Computed values

* (110)-oriented silicon with hydrogen surface termination outside the reaction site, band of the antisymmetric Si-H stretch of SiH3 bonded to Ge (2 modes per cell) at the reacting site after the step Si2H6(g) → SiH3* + SiH3* (at two bonded surface atoms (bare Ge and bare Ge)), 1.3 nm² cell: DFT (PBEsol) (remark: not checked against measurements; the product may have lower forms; rough, from few k-points) in-plane IR intensity per cell (x + y) 200 km/mol
* ZnInGaO$_4$ (R3m), Er on the Ga site (Er$_{\mathrm{Ga}}$), ordered model, neutral, 1e20 defects/cm³: PBEsol (partly with r2SCAN force constants) + T-matrix and Boltzmann transport (remark: the same calculation in r2SCAN missed its lab check; the real, disordered material conducts heat much less well) average inverse relaxation time for phonon-defect scattering at 0.5 THz (mass term only) 0.012 ns⁻¹, average inverse relaxation time for phonon-defect scattering at 1 THz (mass term only) 0.22 ns⁻¹, average inverse relaxation time for phonon-defect scattering at 1.5 THz (mass term only) 1.4 ns⁻¹, average inverse relaxation time for phonon-defect scattering at 2 THz (mass term only) 5.5 ns⁻¹, average inverse relaxation time for phonon-defect scattering at 3 THz (mass term only) 16 ns⁻¹, average inverse relaxation time for phonon-defect scattering at 4 THz (mass term only) 42 ns⁻¹